Computed values

At the HSE06 level, CaSr3SO3 (Pm-3m, #221) shows an E_f of -2.4 eV atom⁻¹.